Simulation summary

Compound & Space group & Case & Method & Surface energy [J/m²] \\
\hline
NaAlSe2 & I4/mcm & (100) surface & r2SCAN & 0.19 \\
CaMgCu2Al2 & Cmmm & (221) surface & PBEsol & 1.09 \\